We ran HISS + transition-state theory with a kT/h prefactor on near-interfacial V_O in an amorphous HfO2/InGa3Zn2O8 bilayer, both layers amorphous (0.1 Å into the amorphous HfO2 from interface 2, total charge +2, reaction: H in the O vacancy + H on a nearby anion → the vacancy + H2) (remark: one path at one site in one model; an end point may not be fully relaxed; the reactants have a lower arrangement; not checked against measurements) and found that its lg(k_f/s⁻¹), ZPE-corrected, at 125 °C is 8.5 and its lg(k_f/s⁻¹), ZPE-corrected, at 400 °C is 10.5. We ran CCSD(T)//ωB97X-D3(BJ) on gaseous SnMeI2 (name: diiodo(methyl)tin) (remark: not checked against measurements) and found that its ionization energy without geometry relaxation is 7.88 eV, its adiabatic ionisation potential (AIP) is 7.23 eV and its adiabatic electron affinity EA_ad is 3.26 eV.